Calculated properties

According to HSE06, B2 O5 Ra1 Sr1 [P4/nbm, no. 125] has a theoretical band gap of 6.48 eV.